Crystal; Symmetry; Theory; Intrinsic resistivity at 300 K [μΩ·cm]
ThNiAl; P-62m, No. 189; PBEsol; 52